DFT results

| formula | case | functional | remark | result |
|---|---|---|---|---|
| OH-terminated amorphous SiO2 (4.1 OH nm⁻²) | etch step (*O)SiF3 + HBr(g) → *OH + SiBrF3(g) (HBr breaking the last Si-O back bond; once the site has reacted with 2 HF), at the Si that starts bonded to F at 1.56, F at 1.57, F at 1.57 and O at 1.60 Å, whose 1.60 Å bond breaks, 1.45 nm² cell | HSE06-D3(BJ)//r2SCAN+rVV10 with a CCSD(T) cluster correction | not checked against measurements; a better way to the gas may need less; one patch of a glass that a learned potential made; one site of one small amorphous model; the surface is metastable, as it has a lower form | desorption energy of the gaseous product 0.42 eV |
| aqueous-phase scission of the Si-O linkage by OH⁻ in the Si(OSiH3)2(CH3)-OSiH3 cluster representing an organosilicate low-κ dielectric | 3 further explicit waters, etchant at 1 mol/L, associative path | LC-ωPBE-D3(BJ)/SMD//B3LYP-D4 | this method missed its lab check | Gibbs energy barrier at 25 °C (largest rise from the reactants or any minimum reached first) 65.9 kJ/mol; log10 of the Eyring rate per bond in s⁻¹ (25 °C, 1 mol/L of etchant) 1.2 |
| clean GaAs(001)-(2×4)β2 | reaction 2 As (top layer) → As2(g) + a dimer vacancy (desorption of a group V dimer) at the two atoms of one dimer (bare As and bare As), the dimer is a top one, 2.55 nm² cell | RPBE//r2SCAN+rVV10 | not checked against measurements; for the first to leave a perfect terrace; no saddle was found | activation barrier 2.42 eV |
| CHCHC* dissociation to CCHC* + H* on C/Rh(111) with 4.0 C atoms/nm² | 1.01 nm² cell | rev-vdW-DF2 | the layer rearranges into a higher form than its reference, and a lower one may exist | C-H distance in the transition state (breaking bond) 1.64 Å; magnitude of the transition state's imaginary frequency (rigid slab) 802 cm-1; net Bader charge on the adsorbate in the transition state -0.49 e; zero-point correction to the forward barrier -0.14 eV |